DFT results

Compound & Case & Theory & Remark & W$_{ad}$ between the TaC and the upper Rh [J m⁻²] \\
\hline
rock-salt TaC(001) barrier layer of 4 atomic planes between fcc Rh(111) leads & listed from the bottom up, matched at 5:3:5 surface cells, strained by up to 2.9%, each crystal's close-packed rows turned from the last one's by 14° then 14°, the two leads aligned & DFT (r2SCAN) & this method missed its lab check; an idealized interface; it has moments that may be an artifact & 3.06 \\